At the rev-vdW-DF2 level, the TaN(10-11) surface reaction Ta(NH3)Cl4* → Ta(NH2)Cl4* + H* (ε phase, N-terminated slab) (remark: this method puts whole depositions too far uphill; a bond is so stretched that an adsorbate may be little more than its pieces) shows a reaction energy relative to isolated adsorbed species, without coadsorbate interactions of -1.06 eV.
According to RPBE//r²SCAN+rVV10, the reaction SiCl3* → SiCl2* + Cl* (decomposition of an adsorbed fragment; the group's Cl moves to a surface Ge atom that is two bonds from its site, and its Si atom bonds to a surface Ge atom that is two bonds from its site) at the two atoms of one dimer (Ge-SiCl3 and Ge-Cl) on Si(001) 2×1 surface with the first layer replaced by Ge, without co-adsorbates (2.36 nm² cell) (remark: not checked against measurements; a state with two lone dangling bonds may have a lower, spin-polarized form) has a ΔE_rxn of 0.56 eV.
At the rev-vdW-DF2 on r²SCAN+rVV10 geometries level, the reaction Si-OH + H2 → Si-H + H2O of one molecule with one Si-OH bond in amorphous SiO2 with one OH group to six Si (modelled as Si36O75H6) (mean over 3 typical bonds) (remark: the same calculation in r2SCAN+rVV10 missed its lab check on reaction energies; the glass is a bond-switching model) shows a final-state energy relative to the free reactant molecule and pristine glass (by-product in the gas phase, negative if exoergic) of 1.10 eV.
According to rev-vdW-DF2, the elementary step CH2NH* → CH2N* + H* at the N/Ti-terminated (100) surface of TiN (remark: not checked against measurements) has a reaction energy relative to isolated adsorbed species, without coadsorbate interactions of 0.72 eV.
According to r²SCAN+rVV10, the reaction Al-O + HF → Al-F + H-O of one molecule with one Al-O bond in amorphous HfAl2O5 (at one 1.88 Å bond picked for a low product, with the attacked Al bonded to 6 O, and the leaving O to 3 Al at angles of 89° and 120° to the bond) (remark: this method missed its lab check on reaction energies; a learned potential made the glass; other bonds change too; the search is unsure in glasses with a metal; the molecule falls apart with no barrier; includes a lasting rearrangement of the glass) has a product-state energy with the free molecule plus empty glass as the zero of energy (negative = more stable) of -1.70 eV.
According to optB88-vdW//rev-vdW-DF2, AlHBr2* → AlHBr* + Br* on Mo(110) (remark: this method puts whole depositions too far uphill; a bond is so stretched that an adsorbate may be little more than its pieces) has a reaction energy relative to isolated adsorbed species, without coadsorbate interactions of -0.59 eV.
According to rev-vdW-DF2, the dissociation of adsorbed Al(CH3)2 into adsorbed Al(CH3) and CH3 on the Al-terminated Al3Ti(110) surface (remark: this method puts whole depositions too far uphill) has a reaction energy relative to isolated adsorbed species, without coadsorbate interactions of 0.07 eV.
At the rev-vdW-DF2//r²SCAN+rVV10 level, the etch step *RuF + *F → RuF2(g) (the Ru is an adatom, and takes F from the terrace) on Ru(0001) with 1.0×10¹⁴ F/cm² on its terrace (1.01 nm² cell) (remark: not checked against measurements) shows a ΔE_rxn before desorption of the products of 0.37 eV.
At the rev-vdW-DF2 level, the reaction Si(CH3)3(N(C(CH3)(NCH(CH3)2))(CH(CH3)2))* → iPr-amd* + Si(CH3)3* on Co(0001) (iPr-amd: N,N'-diisopropylacetamidinate) (remark: not checked against measurements) shows a reaction energy relative to isolated adsorbed species, without coadsorbate interactions of -1.12 eV.
According to optB88-vdW//rev-vdW-DF2, the reaction Al(acac)* → Al* + acac* on Al/Co-terminated CoAl(110) (acac: acetylacetonate) (remark: this method puts whole depositions too far uphill) has a reaction energy relative to isolated adsorbed species, without coadsorbate interactions of 1.06 eV.
At the r²SCAN+rVV10//rev-vdW-DF2 level, the reaction SiIOC(CH3)(CHC(CH3)(O))* → SiOC(CH3)(CHC(CH3)(O))* + I* on Si-terminated MnP-type RhSi(011) (axes b < a < c) (remark: not checked against measurements) shows a reaction energy relative to isolated adsorbed species, without coadsorbate interactions of 0.56 eV.
At the PBE0-D3(BJ) on r²SCAN+rVV10 geometries level, the reaction Si-O + H2O → Si-OH + H-O of one molecule with one Si-O bond in phosphorus-doped oxide (PSG) with 1 P per 8 Si (Si32P4O74 cell) (at one 1.62 Å bond picked for a low transition state, with the attacked Si bonded to 4 O, and the leaving O to 2 Si at an angle of 132° to the bond) (remark: the same calculation in r2SCAN+rVV10 missed its lab check on reaction energies; the glass is a bond-switching model) shows a product-state energy with the free molecule plus empty glass as the zero of energy (negative = more stable) of -0.32 eV.
According to r²SCAN+rVV10//rev-vdW-DF2, AlH2(CH2CHCH2)(a) → AlH2(a) + CH2CHCH2(a), IrAl(110), Al/Ir termination (remark: this method puts whole depositions too far uphill; a bond is so stretched that an adsorbate may be little more than its pieces) has a reaction energy relative to isolated adsorbed species, without coadsorbate interactions of -0.37 eV.
According to rev-vdW-DF2, the reaction cod* + O* → cyclo[CCH2CH2CHCHCH2CH2CH]* + OH* on Rh(211) (cod: 1,5-cyclooctadiene) (remark: not checked against measurements) has a reaction energy relative to isolated adsorbed species, without coadsorbate interactions of -0.33 eV.
According to rev-vdW-DF2, the step in which adsorbed Al(CH3)3Cl and adsorbed RuCl3 react to give adsorbed Al(CH3)2Cl and adsorbed Ru(CH3)Cl3 on Al-terminated RuAl(100) (remark: this method puts whole depositions too far uphill; an adsorbate has partly split; a bond is so stretched that an adsorbate may be little more than its pieces) has a reaction energy relative to isolated adsorbed species, without coadsorbate interactions of -0.43 eV.
According to RPBE//rev-vdW-DF2, the reaction CCHCHCHC* → CHCHCHC* + C* on Ni/Si-terminated NiSi(010) (axes b < a < c) (remark: not checked against measurements; the surface itself rearranges) has a reaction energy relative to isolated adsorbed species, without coadsorbate interactions of -0.20 eV.
According to HSE06-D3(BJ)//r²SCAN+rVV10, the reaction O-H* + O-Si(SiCl3)Cl2* → (O)2Si(SiCl3)Cl* + HCl (later ligand exchange; following O-H* + Si2Cl6 → O-Si(SiCl3)Cl2* + HCl; the grafted Si is bonded to one O of the surface; SiCl3 = trichlorosilyl) on amorphous SiO2 surface with an OH density of 4.1 nm⁻² (1.45 nm² cell) (remark: not checked against measurements; one patch of a glass that a learned potential made) has a ΔEr at the best site identified, products at infinite separation of 0.97 eV.
According to optB88-vdW//rev-vdW-DF2, POF3* → PF2O* + F* on Ir(111) (remark: not checked against measurements) has a reaction energy relative to isolated adsorbed species, without coadsorbate interactions of -0.62 eV.
According to rev-vdW-DF2, the reaction cyclo[CH(SiH2)CHCHCHCH]* → cyclo[CH(SiH)CHCHCHCH]* + H* on Si-terminated ZrSi2(021) (axes c < a < b) (remark: not checked against measurements) has a reaction energy relative to isolated adsorbed species, without coadsorbate interactions of -0.28 eV.
According to r²SCAN+rVV10//rev-vdW-DF2, the reaction SiBr* + H* → HBr* + Si* on Si-terminated tetragonal MoSi2(112) (remark: not checked against measurements; the surface itself rearranges) has a reaction energy relative to isolated adsorbed species, without coadsorbate interactions of 1.43 eV.
At the RPBE//r²SCAN+rVV10 level, the etch step *TaCl3 + *Cl → TaCl4(g) (the Ta is an adatom, and takes Cl from the terrace) on Ta(110) with 3.3 Cl per nm² on its terrace (1.23 nm² cell) (remark: not checked against measurements; the open-shell product is less sure) shows a ΔE_rxn (to separated products) of 2.68 eV and a product desorption energy from the most stable adsorption geometry found of 2.49 eV.
At the r²SCAN+rVV10//rev-vdW-DF2 level, the decomposition COH* → CO* + H* over Si-terminated PtSi(011), indexed with b < a < c (remark: not checked against measurements; the surface itself rearranges) shows a reaction energy relative to isolated adsorbed species, without coadsorbate interactions of -1.20 eV.
At the r²SCAN+rVV10//rev-vdW-DF2 level, *SiF3 → *SiF2 + *F on NiSi2(111) (Si-terminated) (remark: not checked against measurements) shows a reaction energy relative to isolated adsorbed species, without coadsorbate interactions of 0.45 eV.
At the rev-vdW-DF2//r²SCAN+rVV10 level, the reaction Zr(NMe2)4 → C8H23N4Zr* + H* (by C-H scission; Zr(NMe2)4 = tetrakis(dimethylamido)zirconium) at a full inhibitor layer of aniline (bound by aniline → C6H6N* + ½ H2; 2.0 per nm²), less one molecule per cell, on bare tungsten(110) (1.48 nm² cell) (remark: not checked against measurements) shows a reaction energy to the adsorbed products, relative to the separated reactants of -3.42 eV.
At the RPBE//rev-vdW-DF2 level, the reaction SiH3Br* → SiH2Br* + H* on Si-terminated C54-TiSi2(111) (remark: not checked against measurements; a pose with a barely broken bond is lower) shows a reaction energy relative to isolated adsorbed species, without coadsorbate interactions of -0.36 eV.
According to HSE06-D3(BJ)//r²SCAN+rVV10, the reaction O-H* + Zr(NMe2)4 → O-Zr(NMe2)3* + HNMe2 (Zr(NMe2)4 = tetrakis(dimethylamido)zirconium) on amorphous Al2O3 surface with an OH density of 7.2 nm⁻² (1.11 nm² cell) (remark: not checked against measurements; one patch of a glass that a learned potential made; the slab has a lower form) has a reaction energy to the adsorbed products, relative to the separated reactants of -2.89 eV, a reaction energy from the separated reactants to the separated products of -2.66 eV and an energy of desorption of the volatile product of 0.23 eV.
According to RPBE//rev-vdW-DF2, the reaction SiN* → N* + Si* on Al-terminated γ-TiAl(110) (remark: not checked against measurements) has a reaction energy relative to isolated adsorbed species, without coadsorbate interactions of -0.06 eV.
According to optB88-vdW//rev-vdW-DF2, the reaction cyclo[CH(SiI3)CHCHCHCH]* → cyclo[CH(SiI2)CHCHCHCH]* + I* on Si-terminated CoSi2(111) (remark: not checked against measurements) has a reaction energy relative to isolated adsorbed species, without coadsorbate interactions of -0.98 eV.
At the rev-vdW-DF2 level, the reaction SiI* → I* + Si* on Co/Si-terminated CoSi(100) (remark: not checked against measurements) shows a reaction energy relative to isolated adsorbed species, without coadsorbate interactions of 0.16 eV.
According to optB88-vdW//rev-vdW-DF2, the dissociation of Mo(OH)N* into MoN* and OH* on Mo/N-terminated β-Mo2N(001) (remark: this method puts whole depositions too far uphill) has a reaction energy relative to isolated adsorbed species, without coadsorbate interactions of 0.91 eV.
According to r²SCAN+rVV10, the reaction pyridine → C5H5N(H)* (in which the surface's O-H bond parts, with what it took from the surface in brackets) on amorphous TiO2 surface with an OH density of 4.1 nm⁻² (1.46 nm² cell) (remark: not checked against measurements; one patch of a glass that a learned potential made) has a reaction energy to the adsorbed products, relative to the separated reactants of -1.44 eV.
At the rev-vdW-DF2//r²SCAN+rVV10 level, the reaction PH* → P* + H* (decomposition of an adsorbed fragment; the group's H moves to a surface Si atom that is bonded to its site) bridging neighbouring atoms of two dimers in one row (Si and Si) on otherwise clean Si(001)-(2×1) surface (2.36 nm² cell) (remark: not checked against measurements; the surface rearranged as it relaxed) shows a ΔEr to the product at the lowest-energy site found of -0.93 eV.